Relaxed structures from a DFT study of these cases:
- a C dangling bond (backed by three Si) with added Cl near the interface of Al2O3 on 4H-SiC(0001)
- a C dangling bond (backed by three Si) near the interface of Al2O3 on 4H-SiC(0001)

They can include metastable forms and reference structures, such as a clean host or a free molecule. Learned potentials proposed many of the starting structures, and made any amorphous part.

A periodic cell (Al50C75ClH3O81Si75, charge -1, net moment 1 μB), relaxed in r2SCAN:
285
Lattice="11.0974 0 0 -0.4268 11.0892 0 0.2194 0.2714 24.2736" pbc="T T T"
C 8.174 0.839 0.126
C 10.318 3.17 0.191
C 7.301 3.793 0.192
C 4.282 4.511 0.198
C 6.466 6.711 0.235
C 0.423 8.28 0.216
C 5.57 9.689 0.2
C 0.022 0.188 0.289
C 5.171 1.587 0.35
C 1.3 5.299 0.342
C 3.401 7.615 0.315
C 8.658 8.972 0.259
C 2.61 10.572 0.346
C 2.223 2.411 0.389
C 9.422 6.033 0.724
Si 6.482 0.326 0.808
Si 8.608 2.574 0.769
Si 4.716 6.267 0.776
Si 6.88 8.462 0.796
Si 0.863 9.983 0.848
Si 0.454 1.924 0.87
Si 5.603 3.335 0.861
Si 7.696 5.493 0.917
Si 1.683 7.082 0.864
Si 3.916 9.287 0.948
Si 8.99 10.74 0.881
Si 3.491 1.154 1.032
Si 2.631 4.13 1.012
Si 9.902 7.78 1.009
Si 10.713 4.792 1.06
C 6.464 0.353 2.74
C 8.599 2.579 2.719
C 4.721 6.288 2.722
C 6.896 8.491 2.726
C 0.49 1.869 2.78
C 5.599 3.329 2.769
C 7.705 5.517 2.819
C 1.736 7.025 2.782
C 3.888 9.267 2.815
C 0.903 9.997 2.765
C 9.01 10.72 2.779
C 3.473 1.129 2.868
C 2.618 4.084 2.864
C 10.735 4.787 2.905
C 9.877 7.781 2.874
Si 1.75 0.62 3.421
Si 9.867 1.36 3.391
Si 6.892 2.084 3.368
Si 8.997 4.289 3.43
Si 6 5.052 3.409
Si 3.034 5.82 3.424
Si 8.153 7.257 3.414
Si 5.178 8.005 3.375
Si 2.174 8.754 3.409
Si 10.297 9.507 3.432
Si 7.308 10.214 3.388
Si 4.342 10.972 3.434
Si 3.911 2.853 3.455
Si 0.916 3.563 3.478
Si 0.052 6.534 3.468
C 1.756 0.604 5.315
C 9.869 1.351 5.299
C 6.882 2.08 5.283
C 3.901 2.831 5.337
C 9.005 4.293 5.323
C 6.01 5.046 5.307
C 3.038 5.794 5.322
C 0.053 6.52 5.347
C 8.154 7.258 5.311
C 5.174 7.996 5.287
C 2.181 8.739 5.311
C 10.299 9.492 5.321
C 7.306 10.209 5.293
C 4.326 10.958 5.32
C 0.914 3.554 5.354
Si 6.46 0.353 5.921
Si 3.467 1.097 5.934
Si 0.479 1.828 5.944
Si 8.58 2.57 5.929
Si 5.612 3.318 5.931
Si 10.719 4.788 5.95
Si 7.725 5.533 5.929
Si 4.745 6.279 5.937
Si 9.864 7.758 5.934
Si 6.876 8.488 5.928
Si 3.895 9.227 5.93
Si 0.907 9.968 5.941
Si 9.011 10.713 5.925
Si 2.62 4.062 5.951
Si 1.759 7.015 5.953
C 6.451 0.342 7.807
C 3.466 1.086 7.818
C 0.483 1.815 7.828
C 8.576 2.561 7.819
C 5.615 3.312 7.818
C 2.62 4.047 7.836
C 10.719 4.778 7.833
C 7.736 5.53 7.813
C 4.748 6.269 7.827
C 1.761 6.996 7.839
C 9.866 7.749 7.813
C 6.873 8.48 7.816
C 3.892 9.219 7.829
C 0.911 9.948 7.826
C 9.011 10.702 7.813
Si 8.146 0.83 8.442
Si 5.179 1.581 8.43
Si 10.288 3.041 8.439
Si 9.441 6.027 8.45
Si 8.579 8.972 8.445
Si 10.727 11.172 8.448
Si 2.194 2.317 8.451
Si 7.317 3.817 8.459
Si 4.332 4.539 8.45
Si 1.331 5.266 8.466
Si 6.459 6.752 8.462
Si 3.467 7.494 8.467
Si 0.474 8.221 8.46
Si 5.602 9.707 8.465
Si 2.611 10.453 8.462
C 8.128 0.813 10.336
C 5.178 1.583 10.3
C 10.277 3.015 10.316
C 4.332 4.523 10.346
C 9.456 6.029 10.321
C 6.464 6.739 10.346
C 8.575 8.966 10.322
C 10.732 11.147 10.335
C 2.202 2.311 10.358
C 7.326 3.825 10.374
C 1.329 5.238 10.371
C 3.457 7.481 10.366
C 0.48 8.197 10.353
C 5.597 9.696 10.371
C 2.61 10.454 10.367
Si 0.48 1.794 10.911
Si 8.564 2.53 10.895
Si 5.626 3.297 10.925
Si 2.626 4.033 10.946
Si 10.688 4.752 10.945
Si 9 10.68 10.914
Si 6.416 0.337 10.98
Si 3.489 1.092 10.956
Si 7.78 5.569 11.031
Si 4.764 6.256 10.959
Si 1.749 6.954 10.97
Si 9.855 7.747 10.965
Si 6.877 8.455 11.009
Si 3.891 9.205 10.965
Si 0.909 9.909 10.976
H 0.519 1.75 12.385
O 10.566 4.652 12.525
H 4.734 6.224 12.45
O 9.06 10.725 12.549
O 6.212 0.426 12.622
O 3.633 1.172 12.634
O 8.449 2.446 12.555
O 5.618 3.199 12.595
O 2.778 4.017 12.624
O 1.804 6.893 12.628
O 9.736 7.896 12.62
O 6.916 8.312 12.608
O 3.818 9.305 12.607
O 0.889 9.691 12.621
O 7.97 5.72 12.657
Al 4.037 2.888 13.537
Al 4.268 10.858 13.487
Al 9.358 4.038 13.649
Al 8.092 7.396 13.559
Al 6.902 2.29 13.72
Al 1.968 8.447 13.705
Al 10.134 9.398 13.712
Al 9.567 1.007 13.773
Al 2.555 5.371 13.949
O 10.339 2.573 14.131
O 10.45 11.069 14.438
O 7.965 0.985 14.607
O 5.124 1.888 14.617
O 7.732 3.714 14.566
O 8.682 8.864 14.646
O 2.7 10.08 14.595
O 3.955 4.34 14.704
O 2.879 7.038 14.708
O 0.437 8.717 14.788
O 2.006 1.587 14.909
O 1.265 4.485 14.946
Al 1.066 10.966 14.885
O 9.755 5.19 14.999
Al 0.708 2.737 15.075
O 5.152 10.434 15.126
O 7.598 6.759 15.221
Al 7.949 5.073 15.703
Al 6.695 11.135 15.787
Al 0.113 5.422 15.96
Al 3.812 9.561 16.04
Al 4.742 1.319 16.24
Al 8.101 8.309 16.229
Al 4.479 4.315 16.383
Al 2.842 7.105 16.471
O 10.94 2.329 16.634
O 0.979 6.811 16.573
Al 0.343 8.51 16.64
O 0.534 10.564 16.629
O 6.256 4.315 16.748
O 4.523 7.976 16.787
O 2.291 8.817 16.822
O 6.402 1.335 16.885
O 7.362 9.952 16.893
O 3.462 11.06 16.999
O 4.041 2.71 17.116
O 3.3 5.455 17.163
O 9.644 8.18 17.212
O 8.949 5.026 17.267
Al 0.205 0.869 17.548
O 0.385 4.625 17.593
Al 6.853 2.888 17.719
O 7.238 7.393 17.672
Al 10.054 3.522 17.769
Al 1.913 10.379 17.814
O 8.53 2.613 18.119
Al 5.606 7.77 18.176
O 1.828 1.014 18.34
Al 1.956 5.043 18.31
Al 8.645 6.457 18.259
O 9.587 11.221 18.473
Al 3.256 2.032 18.569
O 0.532 8.868 18.611
Al 7.149 10.277 18.688
O 5.537 9.45 18.891
Al 9.91 8.827 19.114
O 2.394 3.488 19.173
O 10.641 2.623 19.268
O 6.077 3.378 19.341
O 2.639 9.887 19.293
Al 9.18 1.418 19.421
O 7.358 0.778 19.532
O 4.556 1.116 19.477
O 1.988 6.335 19.483
O 5.253 6.496 19.49
O 9.795 6.994 19.522
O 7.888 5.458 19.568
O 8.197 9.22 19.588
Al 4.242 10.387 19.667
Al 1.756 8.192 19.81
Al 6.268 5.058 19.908
Al 1.009 2.892 20.153
Al 5.922 1.943 20.445
O 3.298 8.275 20.741
Al 9.007 6.037 20.826
O 10.207 9.464 20.941
Al 4.375 7.006 21.01
O 9.698 0.964 21.13
O 1.592 1.476 21.077
O 0.706 4.33 21.122
Al 1.719 5.867 21.368
O 1.032 7.52 21.368
Al 8.475 9.122 21.422
O 4.492 10.408 21.427
O 8.001 7.36 21.534
Al -0.13 11.203 21.529
O 4.474 2.615 21.593
O 3.539 5.518 21.579
O 9.117 4.351 21.748
O 7.189 2.201 21.794
O 6.375 5.086 21.765
O 1.251 9.982 21.828
O 5.596 7.898 21.933
O 7.241 10.321 21.957
Al 3.066 1.538 22.133
Al 2.943 9.542 22.103
Al 8.376 0.866 22.366
Al 7.575 3.832 22.485
Al 0.137 8.657 22.474
Al 5.696 9.64 22.508
Al 4.009 4.126 22.631
Al 6.745 6.763 22.584
Al 10.822 4.294 22.653
Cl 10.171 6.509 22.663
O 9.319 9.186 23.113
O 11.144 0.625 23.161
O 2.682 2.888 23.202
O 1.392 5.251 23.178
O 3.45 8.265 23.199
O 2.964 11.172 23.152
H 5.352 1.836 23.531

A periodic cell (Al50C75ClH3O81Si75, charge -2), relaxed in r2SCAN:
285
Lattice="11.0974 0 0 -0.4268 11.0892 0 0.2194 0.2714 24.2736" pbc="T T T"
C 8.183 0.822 0.142
C 10.341 3.158 0.218
C 7.327 3.775 0.225
C 4.308 4.508 0.191
C 6.467 6.715 0.188
C 0.432 8.336 0.249
C 0.027 0.121 0.323
C 9.506 5.977 0.339
C 8.618 8.934 0.33
C 5.578 9.691 0.251
C 5.188 1.583 0.361
C 2.241 2.425 0.372
C 1.327 5.339 0.404
C 3.452 7.625 0.358
C 2.601 10.585 0.381
Si 6.491 0.314 0.83
Si 0.464 1.913 0.813
Si 8.632 2.568 0.785
Si 7.804 5.512 0.817
Si 4.751 6.258 0.777
Si 6.855 8.449 0.829
Si 5.631 3.335 0.865
Si 1.702 7.119 0.863
Si 9.89 7.667 0.94
Si 8.977 10.715 0.911
Si 3.503 1.168 1.035
Si 2.654 4.141 1.002
Si 3.921 9.307 0.976
Si 0.89 9.99 0.96
Si 10.696 4.832 1.054
C 8.613 2.571 2.733
C 4.735 6.288 2.726
C 6.474 0.357 2.762
C 0.5 1.844 2.751
C 5.613 3.33 2.775
C 7.734 5.528 2.764
C 1.759 7.045 2.787
C 9.885 7.75 2.836
C 6.892 8.48 2.754
C 0.918 9.993 2.833
C 9.012 10.708 2.799
C 3.482 1.135 2.877
C 2.63 4.085 2.859
C 10.743 4.791 2.901
C 3.895 9.284 2.85
Si 1.762 0.626 3.439
Si 9.879 1.353 3.393
Si 6.906 2.087 3.376
Si 9.007 4.297 3.414
Si 6.033 5.061 3.384
Si 3.047 5.822 3.42
Si 8.166 7.246 3.401
Si 5.181 8.007 3.391
Si 2.194 8.756 3.446
Si 10.296 9.477 3.428
Si 7.308 10.207 3.403
Si 3.924 2.86 3.458
Si 0.92 3.558 3.451
Si 0.065 6.533 3.46
Si 4.351 10.982 3.453
C 1.764 0.611 5.331
C 9.88 1.351 5.304
C 6.891 2.086 5.292
C 3.91 2.837 5.343
C 0.921 3.552 5.341
C 9.012 4.298 5.317
C 6.026 5.053 5.298
C 3.046 5.797 5.323
C 0.066 6.524 5.347
C 8.164 7.258 5.309
C 5.178 8 5.302
C 2.192 8.741 5.339
C 10.302 9.484 5.323
C 7.311 10.211 5.306
C 4.333 10.967 5.339
Si 6.468 0.361 5.931
Si 3.475 1.106 5.946
Si 0.486 1.833 5.95
Si 8.59 2.577 5.928
Si 5.622 3.328 5.93
Si 2.624 4.066 5.948
Si 10.727 4.791 5.94
Si 7.736 5.537 5.927
Si 4.754 6.28 5.936
Si 9.871 7.755 5.936
Si 6.885 8.487 5.93
Si 3.904 9.234 5.945
Si 0.911 9.971 5.948
Si 9.019 10.713 5.928
Si 1.768 7.016 5.962
C 6.458 0.353 7.814
C 3.47 1.096 7.829
C 0.488 1.824 7.836
C 8.583 2.57 7.822
C 5.619 3.322 7.821
C 2.622 4.055 7.838
C 10.725 4.785 7.831
C 7.742 5.536 7.816
C 4.753 6.274 7.829
C 1.766 7.002 7.85
C 9.871 7.754 7.818
C 6.88 8.486 7.82
C 3.899 9.229 7.842
C 0.914 9.957 7.834
C 9.018 10.709 7.819
Si 8.154 0.84 8.446
Si 5.185 1.592 8.435
Si 10.293 3.051 8.444
Si 2.198 2.327 8.459
Si 7.321 3.826 8.464
Si 4.334 4.548 8.454
Si 1.334 5.274 8.473
Si 9.447 6.033 8.454
Si 6.464 6.759 8.463
Si 3.474 7.503 8.475
Si 0.477 8.229 8.466
Si 8.585 8.979 8.45
Si 5.611 9.719 8.469
Si 2.615 10.462 8.471
Si 10.732 11.181 8.458
C 8.135 0.827 10.339
C 5.18 1.597 10.305
C 10.28 3.028 10.321
C 9.458 6.039 10.329
C 6.465 6.751 10.344
C 8.578 8.978 10.328
C 10.735 11.158 10.348
C 2.203 2.324 10.367
C 7.327 3.835 10.381
C 4.332 4.536 10.352
C 1.328 5.25 10.38
C 3.462 7.498 10.376
C 0.478 8.209 10.357
C 5.607 9.717 10.37
C 2.611 10.465 10.376
Si 0.481 1.807 10.921
Si 8.569 2.543 10.903
Si 5.624 3.311 10.933
Si 9.003 10.691 10.924
Si 6.424 0.357 10.982
Si 3.489 1.104 10.962
Si 2.626 4.047 10.956
Si 10.687 4.763 10.96
Si 7.778 5.583 11.036
Si 4.766 6.269 10.966
Si 1.749 6.972 10.973
Si 9.855 7.758 10.978
Si 6.876 8.468 11.007
Si 3.904 9.226 10.973
Si 0.912 9.915 10.993
H 0.513 1.77 12.396
O 10.552 4.654 12.539
H 4.743 6.235 12.456
O 6.227 0.476 12.626
O 3.631 1.186 12.64
O 8.457 2.453 12.562
O 5.606 3.214 12.603
O 2.773 4.03 12.635
O 1.782 6.915 12.624
O 9.722 7.907 12.631
O 6.897 8.326 12.603
O 3.875 9.352 12.603
O 0.886 9.691 12.634
O 9.054 10.738 12.56
O 7.951 5.742 12.66
Al 4.278 10.887 13.488
Al 4.03 2.9 13.553
Al 8.057 7.412 13.575
Al 6.889 2.285 13.714
Al 9.354 4.034 13.675
Al 1.901 8.418 13.748
Al 10.093 9.398 13.745
Al 9.558 1.009 13.795
Al 2.529 5.349 13.987
O 10.328 2.572 14.171
O 10.439 11.065 14.462
O 7.953 1 14.617
O 5.098 1.897 14.634
O 7.713 3.717 14.553
O 8.622 8.875 14.644
O 2.67 10.049 14.6
O 3.92 4.331 14.737
O 2.788 7.002 14.736
O 0.394 8.703 14.805
O 1.997 1.583 14.928
Al 1.06 10.962 14.911
O 1.235 4.472 14.962
O 9.73 5.188 15.031
Al 0.693 2.723 15.125
O 5.126 10.483 15.12
O 7.581 6.762 15.226
Al 7.895 5.074 15.695
Al 6.671 11.155 15.794
Al 0.098 5.444 15.96
Al 3.81 9.548 16.022
Al 4.7 1.305 16.258
Al 8.063 8.334 16.264
Al 4.421 4.295 16.429
Al 2.87 7.11 16.513
O 0.954 6.819 16.624
O 4.565 7.972 16.566
O 10.941 2.289 16.684
O 6.2 4.276 16.731
Al 0.321 8.529 16.661
O 0.558 10.568 16.655
O 6.362 1.329 16.897
O 2.292 8.812 16.86
O 7.365 10.003 16.894
O 3.449 11.031 17.028
O 3.982 2.686 17.152
O 3.222 5.42 17.202
O 9.644 8.408 17.163
O 8.799 4.974 17.282
Al 0.231 0.84 17.592
O 0.292 4.611 17.559
Al 6.842 2.875 17.698
O 7.134 7.413 17.679
Al 9.996 3.502 17.779
Al 1.919 10.345 17.881
O 8.515 2.527 18.085
Al 5.357 7.714 18.197
Al 1.839 5.024 18.328
Al 8.396 6.346 18.325
O 1.832 0.966 18.416
Al 3.215 2.04 18.628
O 0.545 8.842 18.639
O 9.665 11.216 18.602
Al 7.077 10.262 18.676
O 5.489 9.503 18.814
O 3.686 7.599 19.006
Al 9.847 8.884 19.035
O 2.294 3.473 19.207
O 10.572 2.688 19.337
O 6.103 3.301 19.332
O 9.611 7.068 19.381
O 2.633 9.847 19.402
O 4.537 1.106 19.51
Al 9.157 1.421 19.466
O 5.514 6.281 19.489
Al 2.015 8.078 19.492
O 7.344 0.762 19.578
O 1.609 6.212 19.584
O 8.124 9.231 19.584
Al 4.233 10.4 19.649
O 8.015 5.26 19.699
Al 6.37 4.908 20.011
Al 0.923 2.959 20.268
Al 5.956 1.91 20.451
Al 4.23 6.941 20.635
Al 9.082 6.136 20.837
O 10.029 9.646 20.998
O 9.652 1.065 21.22
O 1.514 1.503 21.153
O 2.6 7.742 21.241
O 0.683 4.329 21.296
O 3.578 5.364 21.439
Al 1.808 5.846 21.405
Al 8.338 9.126 21.409
O 4.302 10.15 21.393
Al -0.203 11.266 21.401
O 4.516 2.521 21.613
O 8.032 7.326 21.616
O 5.455 7.766 21.741
O 1.145 9.896 21.689
O 7.241 2.258 21.797
O 6.372 4.976 21.842
Cl 10.957 7.083 21.765
O 9.176 4.676 21.962
O 7.065 10.284 21.976
Al 2.751 9.413 22.103
Al 3.05 1.518 22.158
Al 8.271 0.826 22.386
Al 7.664 3.872 22.547
Al 6.643 6.727 22.51
Al 4.122 4.1 22.589
Al 5.475 9.461 22.575
Al 10.785 4.563 22.828
Al 10.931 9.214 22.76
O 2.726 2.915 23.19
O 1.366 5.398 23.237
O 9.137 9.089 23.167
O 2.825 11.132 23.166
O 10.741 11.132 23.179
O 3.742 8.59 23.326
H 5.371 1.827 23.542

A periodic cell (Al50C75ClH3O81Si75, charge -1, net moment 1 μB), relaxed in r2SCAN:
285
Lattice="11.0974 0 0 -0.4268 11.0892 0 0.2194 0.2714 24.2736" pbc="T T T"
C 8.169 0.836 0.14
C 10.332 3.151 0.204
C 7.315 3.787 0.229
C 4.294 4.513 0.185
C 6.44 6.73 0.189
C 0.015 0.129 0.323
C 3.432 7.631 0.349
C 0.414 8.351 0.262
C 8.596 8.964 0.342
C 5.564 9.696 0.251
C 5.178 1.588 0.359
C 2.234 2.424 0.369
C 1.309 5.328 0.372
C 2.594 10.589 0.375
C 9.448 6.04 0.536
Si 6.477 0.32 0.833
Si 0.466 1.906 0.826
Si 8.61 2.569 0.792
Si 4.723 6.266 0.778
Si 6.836 8.465 0.841
Si 5.611 3.337 0.867
Si 7.704 5.515 0.854
Si 1.685 7.12 0.851
Si 8.961 10.741 0.917
Si 3.496 1.169 1.037
Si 2.647 4.139 0.999
Si 10.718 4.803 1.039
Si 9.886 7.775 0.999
Si 3.907 9.31 0.978
Si 0.885 10.005 0.964
C 8.603 2.578 2.731
C 4.722 6.294 2.725
C 6.463 0.362 2.761
C 0.489 1.851 2.752
C 5.601 3.336 2.774
C 7.722 5.537 2.777
C 1.745 7.044 2.775
C 6.879 8.488 2.759
C 3.883 9.287 2.849
C 0.908 10.002 2.835
C 9.001 10.718 2.803
C 3.473 1.139 2.876
C 2.618 4.09 2.854
C 10.724 4.8 2.883
C 9.873 7.766 2.866
Si 1.756 0.632 3.447
Si 9.868 1.359 3.402
Si 6.892 2.091 3.381
Si 8.993 4.298 3.421
Si 6.01 5.064 3.395
Si 3.034 5.826 3.422
Si 8.148 7.262 3.42
Si 5.166 8.013 3.398
Si 2.183 8.76 3.446
Si 10.289 9.501 3.448
Si 7.296 10.216 3.412
Si 3.912 2.863 3.461
Si 0.912 3.562 3.452
Si 0.059 6.54 3.465
Si 4.34 10.986 3.457
C 1.756 0.618 5.333
C 9.871 1.357 5.306
C 6.882 2.091 5.291
C 3.901 2.843 5.342
C 0.908 3.56 5.336
C 9.003 4.304 5.316
C 6.017 5.059 5.299
C 3.036 5.802 5.321
C 0.057 6.527 5.345
C 8.154 7.264 5.315
C 5.168 8.005 5.304
C 2.181 8.744 5.337
C 10.294 9.492 5.332
C 7.302 10.217 5.309
C 4.324 10.972 5.339
Si 6.458 0.366 5.937
Si 8.581 2.581 5.934
Si 5.613 3.331 5.935
Si 10.717 4.796 5.948
Si 7.726 5.542 5.935
Si 4.744 6.287 5.942
Si 9.863 7.761 5.944
Si 6.873 8.494 5.939
Si 9.009 10.72 5.938
Si 3.467 1.111 5.951
Si 0.476 1.839 5.955
Si 2.615 4.071 5.951
Si 1.76 7.021 5.966
Si 3.894 9.239 5.95
Si 0.904 9.976 5.956
C 6.451 0.357 7.817
C 3.464 1.1 7.83
C 0.481 1.829 7.836
C 8.576 2.575 7.823
C 5.612 3.326 7.821
C 2.614 4.059 7.837
C 10.717 4.788 7.832
C 7.735 5.54 7.818
C 4.745 6.278 7.829
C 1.758 7.005 7.85
C 9.864 7.758 7.821
C 6.873 8.491 7.824
C 3.891 9.233 7.843
C 0.909 9.961 7.837
C 9.011 10.714 7.823
Si 5.178 1.595 8.439
Si 10.286 3.055 8.449
Si 11.152 0.096 8.462
Si 8.147 0.844 8.452
Si 2.192 2.33 8.463
Si 7.315 3.83 8.467
Si 4.327 4.552 8.456
Si 1.327 5.277 8.476
Si 9.44 6.037 8.46
Si 6.456 6.763 8.468
Si 3.466 7.506 8.478
Si 0.471 8.233 8.472
Si 8.578 8.983 8.457
Si 5.603 9.722 8.475
Si 2.609 10.466 8.477
C 8.13 0.83 10.343
C 5.176 1.6 10.307
C 10.276 3.031 10.324
C 4.327 4.539 10.35
C 9.453 6.042 10.331
C 6.459 6.754 10.347
C 8.573 8.981 10.332
C 10.731 11.161 10.35
C 2.199 2.326 10.367
C 7.324 3.839 10.38
C 1.323 5.252 10.38
C 3.456 7.499 10.375
C 0.474 8.212 10.36
C 5.6 9.717 10.373
C 2.607 10.468 10.379
Si 0.477 1.81 10.924
Si 8.564 2.547 10.908
Si 5.622 3.314 10.931
Si 8.999 10.694 10.929
Si 6.418 0.357 10.986
Si 3.486 1.107 10.967
Si 2.623 4.048 10.957
Si 10.682 4.766 10.963
Si 7.773 5.586 11.041
Si 4.761 6.271 10.967
Si 1.744 6.972 10.976
Si 9.85 7.761 10.982
Si 6.871 8.47 11.013
Si 3.897 9.226 10.975
Si 0.908 9.919 10.997
H 0.515 1.771 12.398
O 10.549 4.661 12.543
H 4.736 6.237 12.457
O 6.22 0.464 12.629
O 3.632 1.188 12.644
O 8.454 2.459 12.564
O 5.612 3.22 12.598
O 2.774 4.031 12.633
O 1.785 6.911 12.626
O 9.722 7.908 12.634
O 6.895 8.33 12.609
O 3.859 9.344 12.608
O 0.888 9.693 12.639
O 9.058 10.74 12.564
O 7.946 5.747 12.663
Al 4.041 2.91 13.55
Al 4.271 10.883 13.487
Al 8.057 7.413 13.579
Al 6.892 2.293 13.722
Al 9.358 4.035 13.681
Al 1.917 8.422 13.744
Al 10.1 9.395 13.748
Al 9.566 1.007 13.798
Al 2.536 5.357 13.978
O 10.336 2.572 14.165
O 10.443 11.061 14.47
O 7.961 0.999 14.616
O 5.123 1.92 14.629
O 7.721 3.719 14.562
O 2.679 10.055 14.612
O 3.932 4.343 14.725
O 2.801 7.01 14.732
O 8.631 8.873 14.652
O 0.406 8.699 14.809
O 2.004 1.58 14.933
Al 1.065 10.962 14.914
O 1.246 4.473 14.957
O 9.736 5.185 15.043
Al 0.702 2.723 15.116
O 5.116 10.519 15.143
O 7.586 6.761 15.235
Al 7.9 5.075 15.708
Al 6.694 11.151 15.797
Al 0.111 5.442 15.955
Al 3.812 9.555 16.038
Al 4.732 1.28 16.234
Al 8.074 8.32 16.268
Al 4.442 4.292 16.412
Al 2.89 7.109 16.504
O 0.974 6.81 16.633
O 4.581 7.981 16.571
O 10.941 2.278 16.673
O 6.221 4.282 16.73
Al 0.333 8.521 16.658
O 0.566 10.563 16.662
O 6.384 1.321 16.901
O 2.303 8.807 16.875
O 7.376 9.991 16.9
O 4.018 2.675 17.119
O 3.452 11.038 17.053
O 3.247 5.422 17.192
O 9.655 8.384 17.175
O 8.81 4.971 17.299
Al 0.232 0.835 17.588
O 0.305 4.599 17.553
Al 6.855 2.873 17.688
O 7.157 7.401 17.698
Al 10.004 3.493 17.763
Al 1.917 10.34 17.894
O 8.525 2.519 18.088
Al 5.377 7.706 18.197
Al 1.856 5.025 18.301
Al 8.436 6.348 18.345
O 1.831 0.972 18.427
Al 3.253 2.019 18.577
O 0.554 8.848 18.648
O 9.679 11.189 18.61
Al 7.087 10.253 18.679
O 5.501 9.493 18.823
O 3.7 7.585 19.008
Al 9.857 8.889 19.034
O 2.346 3.464 19.154
O 10.597 2.653 19.309
O 6.126 3.303 19.331
O 9.642 7.074 19.421
O 2.642 9.841 19.415
O 4.555 1.105 19.508
Al 9.167 1.408 19.456
O 5.54 6.282 19.503
Al 2.027 8.069 19.475
O 7.358 0.752 19.589
O 1.602 6.205 19.571
O 8.133 9.223 19.596
Al 4.245 10.399 19.641
O 8.06 5.25 19.731
Al 6.403 4.906 20.007
Al 0.987 2.893 20.17
Al 5.971 1.91 20.442
Al 4.242 6.935 20.63
Al 9.114 6.135 20.866
O 10.031 9.639 21.028
O 1.533 1.48 21.144
O 9.664 1.073 21.221
O 0.751 4.258 21.22
O 2.591 7.728 21.234
O 3.583 5.361 21.438
Al 1.816 5.836 21.368
Al 8.338 9.117 21.413
O 4.306 10.154 21.391
Al -0.196 11.264 21.4
O 4.526 2.52 21.617
O 8.047 7.312 21.648
O 5.456 7.773 21.742
O 1.144 9.892 21.707
O 7.255 2.266 21.799
O 6.401 4.98 21.845
Cl 10.946 7.038 21.885
O 9.241 4.669 22.029
O 7.075 10.281 21.988
Al 3.067 1.506 22.148
Al 2.756 9.406 22.081
Al 8.275 0.827 22.378
Al 6.632 6.726 22.505
Al 7.678 3.874 22.551
Al 4.113 4.09 22.583
Al 5.475 9.468 22.573
Al 10.898 4.31 22.724
Al 10.922 9.224 22.76
O 2.719 2.898 23.186
O 1.351 5.307 23.213
O 9.133 9.072 23.191
O 2.831 11.129 23.166
O 10.724 11.142 23.182
O 3.73 8.586 23.319
H 5.363 1.831 23.54
